DFT results

When Hg4Al6Te13 in No. 217 is calculated with derived from HSE06 and from an estimate of the branch point (r²SCAN+rVV10), the E_BP − E_CBM (shifted) is 0.30 eV. When GaAs (110) [F-43m]/RbLaO2 (10-14) [R-3m] is calculated with r²SCAN+rVV10, the work of separation is 0.576 J/m2, the shortest distance across the interface is 1.84 Å and the interface dipole (ID) is 2.04 eV. When a SiGe (Ge fraction 0.1875)/SiGe (Ge fraction 0.03125) heterostructure on Si(001) is calculated with HSE06 + SOC, the band offset CBM(second layer) − CBM(first layer) is -0.0470 eV, the band offset VBM(first layer) − VBM(second layer) is 0.164 eV, the theoretical E_g(first layer) is 0.980 eV and the theoretical E_g(second layer) is 1.10 eV. We ran r²SCAN on Mn3Fe3Co2Ni4 in No. 25 and found that its cell volume per atom is 11.9 Å^3/atom. We ran r²SCAN+rVV10 on W (110) [Im-3m]/TeO2 (101) [P41212] and found that its shortest distance across the interface is 1.97 Å and its interface dipole (ID) is 0.277 eV. When Sc5Co2Bi in No. 123 is calculated with r²SCAN+rVV10, the maximum magnetic moment on an individual atom is 1.36 Bohr magnetons, the spontaneous magnetization is 0.22 T, the magnitude of the spin polarisation P at the Fermi energy is 42 % and the energy by which FM order is favored over the best competing order is 29 meV per magnetic atom. We ran r²SCAN on Ti2Ta2AlC3 MAX phase and found that its ΔE_f is -0.80 eV atom⁻¹. We ran r²SCAN+rVV10 on SnO (001) [P4/nmm]/La2Sn2O7 (100) [Fd-3m] and found that its shortest distance across the interface is 2.07 Å. We ran r²SCAN+rVV10 on DyNi2Si in No. 62 (partner: Al(111)) and found that its W_ad on Al(111) (r²SCAN+rVV10) is 2.95 J/m2. When Fd-3m C(100) on Pna21 ZnSiN2(100), fit 2 is calculated with r²SCAN+rVV10, the work of separation is 3.34 J/m2, the shortest distance across the interface is 1.49 Å and the interface dipole (ID) is 1.22 eV. We ran r²SCAN+rVV10 on monolayer WSSe (Se side down) on TiS2 and found that its unrelaxed work of separation W_sep is 0.297 J/m2, its sheet-to-surface distance is 3.38 Å, its work function Φ of the contact is 5.94 eV and its vacuum level change (sheet-covered minus bare surface) is 0.0202 eV. When AuSn4 (110) [Ccce]/MgO (100) [Fm-3m], lattice match 2 is calculated with r²SCAN+rVV10 (remark: this method failed a lab check: work of separation), the work of separation is 0.476 J/m2.